First-principles data

Ni2In-type Mn2Sn, magnetic moments reversed on every other (11-20) plane / DFT-r2SCAN / near-Fermi-level density of states (DOS, window half-width ≈ 0.4 eV): 0.525 states/eV per atom / largest atomic spin magnetic moment: 3.891 μ_B / energy relative to the FM-initialized state: -44.88 meV per Mn atom
Ti3MoCo4 in R-3m / BEEF-vdW / formation energy: -0.24 eV/atom
SnIBr2 in C2/m / MACE-MPA-0+D3(BJ) (machine-learned potential) / mean atomic volume: 42.8 A^3/atom
HfZr2Pt2NiAl3 in Imm2 / DFT-r2SCAN / mean atomic volume: 17.0 A^3/atom
ReCo3 in P63/mmc / DFT-PBEsol / mean atomic volume: 10.9 A^3/atom
Au in Fm-3m, +2.4% uniaxial strain along [110], other dimensions held / DFT-PBEsol / near-Fermi-level density of states (DOS, window half-width ≈ 0.2 eV): 0.287 states/eV per atom / Fermi velocity averaged over the Fermi surface: 13.33 10⁵ m/s
Ru3Ni in P4/mmm / DFT-PBEsol / near-Fermi-level density of states (DOS, window half-width ≈ 0.2 eV): 1.344 states/eV per atom / Fermi velocity averaged over the Fermi surface: 3.826 10⁵ m/s / polycrystalline shear modulus in the Voigt-Reuss-Hill approximation: 166.3 GPa / VRH-averaged elastic modulus E: 422.8 GPa / isotropic Poisson ratio (VRH): 0.271 / aggregate compressional wave velocity VP: 6.690 km/s
CrB-type MnB, biaxially strained by +3% in the (001) plane / DFT (LDA) / near-Fermi-level density of states (DOS, window half-width ≈ 0.2 eV): 0.770 states/eV per atom / Fermi velocity averaged over the Fermi surface: 2.439 10⁵ m/s / spin polarisation near the Fermi level: 23.76 % / largest atomic spin magnetic moment: 1.611 μ_B
Li2Au2SeS in C2/m / DFT-HSE06 / mean atomic volume: 23.9 A^3/atom
EuMgBi2 in I4/mmm / SevenNet-0 (machine-learned potential) / lowest optical phonon frequency at Γ (imaginary shown as negative): 24.39 cm⁻¹
YTlSeTe in P-6m2 / DFT-r2SCAN (remark: doubtful) / conduction-band effective mass: 0.42 m_e
Pb2SnSTeSe in Cm / optPBE-vdW / calculated band gap: 0.51 eV
HfV2N3 in P21/m / DFT-HSE06 / formation energy: -1.33 eV/atom
Ta6CuAu in P4/mmm / DFT-PBEsol / near-Fermi-level density of states (DOS, window half-width ≈ 0.4 eV): 0.861 states/eV per atom
PbTiAs2O8 in P-3, cell parameters taken from BaTiAs2O8 / DFT-r2SCAN / strong-absorption onset (α = 10 μm⁻¹): 3.567 eV / reflectance (589 nm): 13.92 % / RI at 589 nm: 2.191 / extinction coefficient at 589 nm: 0.000 / RI at 193 nm: 2.004 / extinction coefficient at 193 nm: 1.354
FeCo3N in Pm-3m, +2.4% uniaxial strain along [110] / rMGGAC / near-Fermi-level density of states (DOS, window half-width ≈ 0.2 eV): 0.565 states/eV per atom / spin polarisation near the Fermi level: -81.80 % / largest atomic spin magnetic moment: 3.293 μ_B